We ran r2SCAN on r2SCAN+rVV10 geometries on the adsorbed product of the step O-Hf(NEtMe)3* + O → O-HfO(NEtMe)2* + NEtMe (earlier: Hf(NEtMe)4 binds at O-H and loses NEtMe as HNEtMe) on α-cristobalite SiO₂(101) slab with single (Q3) silanols at a coverage of 4.9 nm⁻² (at a coverage of 0.61/nm²) (remark: the product may have lower forms) and found that its ΔE_vac relative to the adsorbate-free surface is -0.89 eV. When intact adsorbed Ta(NMe2)5 on hydroxyl-terminated α-Al₂O₃(0001) at a bridging OH coverage of 15.3 nm⁻² (at a coverage of 0.73/nm²) is calculated with r2SCAN on r2SCAN+rVV10 geometries, the ΔE_vac relative to the adsorbate-free surface is -0.09 eV. When reacted HCl (split into Cl (on La) and H (on O)) on unfunctionalized (0001) face of hexagonal La₂O₃ (at a coverage of 0.83/nm²) is calculated with r2SCAN on r2SCAN+rVV10 geometries (remark: other products may be lower), the ΔE_vac relative to the adsorbate-free surface is 0.43 eV. We ran r2SCAN on r2SCAN+rVV10 geometries on the adsorbed product of the step O-H* + O-Ga(OH)2* → (O)2Ga(OH)* + H2O (earlier: GaMe3 binds at O-H and loses Me as CH4, then H2O replaces the grafted group's Me with OH, releasing CH4 (twice)) on hydroxylated m-HfO₂(-111) slab with 2.3 singly coordinated and 2.3 bridge-bonded OH groups per nm² of surface (at a coverage of 0.76/nm²) (remark: the product may have lower forms) and found that its ΔE_vac relative to the adsorbate-free surface is -0.03 eV. We ran r2SCAN on r2SCAN+rVV10 geometries on reacted acetic acid (split into C2H3O2 (with no bond to the surface) and H (on N)) on GaN(10-10) surface with every topmost Ga capped by one NH₂ and every topmost N by one H (at a coverage of 1.01/nm²) (remark: other products may be lower) and found that its ΔE_vac relative to the adsorbate-free surface is 0.25 eV. When the adsorbed product of the step N-H* + SiH3(NSi2H6) → N-SiH2(NSi2H6)* + H2 on β-Si₃N₄(0001) (6.0 NH₂/nm², 6.0 NH/nm²) (at a coverage of 0.67/nm²) is calculated with r2SCAN on r2SCAN+rVV10 geometries (remark: the product may have lower forms), the ΔE_vac relative to the adsorbate-free surface is 0.36 eV. We ran r2SCAN on r2SCAN+rVV10 geometries on reacted atomic O (turned into OH (with H from the slab, on Ge)) on Ge(100)-(2×1) with two H atoms per dimer, one at each end (at a coverage of 0.78/nm²) (remark: other products may be lower) and found that its ΔE_vac relative to the adsorbate-free surface is 0.02 eV. When the adsorbed product of the step O-H* + SiH(NMe2)3 → O-SiH(NMe2)2* + HNMe2 on hydroxylated anatase TiO2(001), with 4.7 terminal OH per nm² (coverage 0.78 per nm²) is calculated with r2SCAN on r2SCAN+rVV10 geometries (remark: the real surface's full reconstruction is left out; the product may have lower forms), the ΔE_vac relative to the adsorbate-free surface is -0.82 eV. We ran r2SCAN on r2SCAN+rVV10 geometries on the adsorbed product of the step O-H* + Hf(NEtMe)4 → O-Hf(NEtMe)3* + HNEtMe on ZrO₂(-111) (monoclinic, hydroxylated, 2.3 terminal OH + 2.3 bridging OH + 2.3 H₂O per nm²) (at a coverage of 0.75/nm²) (remark: the product may have lower forms) and found that its ΔE_vac relative to the adsorbate-free surface is -0.17 eV. We ran r2SCAN on r2SCAN+rVV10 geometries on intact adsorbed hexafluoroacetylacetone (enol) on clean AlN(10-10) (at a coverage of 1.08/nm²) (remark: at best metastable, as a reacted form is lower) and found that its ΔE_vac relative to the adsorbate-free surface is -0.01 eV. When intact adsorbed OH on Si(100)-(2×1) with two H atoms per dimer, one at each end (at a coverage of 0.85/nm²) is calculated with r2SCAN on r2SCAN+rVV10 geometries (remark: a bond of the surface opens), the ΔE_vac relative to the adsorbate-free surface is -0.18 eV. When intact adsorbed MoO2Cl2 on bare diamond(100), with symmetric dimers (2×1) (coverage 0.99 per nm²) is calculated with r2SCAN on r2SCAN+rVV10 geometries (remark: partly dissociated, with a bond stretched by over 18%), the ΔE_vac relative to the adsorbate-free surface is 0.27 eV. When intact adsorbed hexafluoroacetylacetone (enol) on clean MgO(100) (at a coverage of 0.71/nm²) is calculated with r2SCAN on r2SCAN+rVV10 geometries (remark: at best metastable, as a reacted form is lower; a bond of the surface opens), the ΔE_vac relative to the adsorbate-free surface is 0.96 eV. We ran r2SCAN on r2SCAN+rVV10 geometries on reacted SiMe3Cl (split into C2H6ClSi (on C and Si) and CH3 (on Si)) on bare 4H-SiC(11-20) (coverage 0.93 per nm²) (remark: other products may be lower) and found that its ΔE_vac relative to the adsorbate-free surface is -1.02 eV. When reacted B2H6 (rearranged) on hydroxylated wurtzite ZnO(0001) surface with 5.6 OH per nm² in bridge sites (at a coverage of 0.92/nm²) is calculated with r2SCAN on r2SCAN+rVV10 geometries (remark: the slab has an unscreened polarization field; other products may be lower), the ΔE_vac relative to the adsorbate-free surface is 1.49 eV. When the adsorbed product of the step OH* + N2H4 → NHNH2* + H2O on hydroxylated β-Ga₂O₃(010) at a terminal OH coverage of 5.8 nm⁻² and a bridging OH coverage of 5.8 nm⁻² (at a coverage of 0.73/nm²) is calculated with r2SCAN on r2SCAN+rVV10 geometries (remark: the product may have lower forms), the ΔE_vac relative to the adsorbate-free surface is -0.28 eV.